Computed values

[GGA-PBEsol] orthorhombic Pt2Ag6Mn in Immm, #71: volume per atom = 16 Å³/atom
[EAM (force field)] trigonal CuAgCo2 in P3m1, #156: C44 = 36.98 GPa, νH = 0.364
[r²SCAN] rhombohedral BiAlCdTe in R3m, #160, Br atom occupying a Te lattice site (Br_Te), 1 in 7: cell length a = 4.565 angstrom, unit-cell parameter c = 22.60 angstrom, doped-site bond distance d_avg, averaged over the 4 nearest neighbours = 2.937 angstrom, lattice volume change on a per-atom basis = 1.231 %
[HSE06] RhSb2 in P21/c (remark: doubtful: it includes the strain energy of another functional's geometry): formation energy = -0.7 eV/atom
[HSE12] tetragonal BaCrO4 (barium chromate) in I41/amd, #141, (110) face, 8.3 Å film: theoretical minimum direct band gap = 4.469 eV; vs experiment: bulk BaCrO4 (Pnma): band gap 2.63 eV
[PBEsol+U] cubic NbCrSr2O6 in Fm-3m, #225 (remark: not the ground state): net magnetic moment μ = 0.3 μB/atom
[MS-B86bl] delta′-dititanium nitride, Cd atom occupying a Ti lattice site (Cd_Ti), 1 in 20 (remark: doubtful: it includes the strain energy of another functional's geometry): substitution energy = 3.6 eV
[r²SCAN] monoclinic Zn2Cd4Se5Te in Cm, #8, neutral Zn vacancy (V_Zn) (next to 2 Se and 2 Te), 36-atom cell (remark: doubtful: the moment doesn't fit the electron count, so bands are partly filled on this k-mesh): theoretical largest energy gap near the Fermi level = 0.974 eV, theoretical gap between the highest occupied and lowest unoccupied levels = 0.000 eV
[r²SCAN] hexagonal AlZnCu6 in P-6m2, #187, neutral Zn on the Cu site (Zn_Cu) (site 2 of 2), 24-atom cell: average DOS within approximately ±0.4 eV of the Fermi level = 0.286 states/eV per atom
[LDA] tetragonal NiCrN2 (110) surface in I-42d, #122, 6.1 Å film: average DOS within approximately ±0.2 eV of the Fermi level = 0.628 states/eV per atom, largest atomic spin magnetic moment = 0.008 μ_B
[GGA-PBEsol] Ba2MgAu, (110) film, about 8 Å thick (on the ordered crystal's own axes), with Ni for the outermost Au: avg. NN distance rNN = 3.244 angstrom, thickness between the outermost atoms = 5.605 angstrom, substituent–host nearest-neighbor distance in the film = 2.903 angstrom
[PET-OMAD-S (machine-learned potential)] orthorhombic YGe in Pnma, #62, In atom occupying a Ge lattice site (In_Ge), 1 in 16: substitution energy = 1.1 eV